DFT results

r²SCAN gives orthorhombic Gd2WO6 [P212121] a K_0 of 142 GPa.
r²SCAN+rVV10 predicts that Ag2ZnGeTe2Se2 [P1] has an atomic volume of 27 Å3/atom.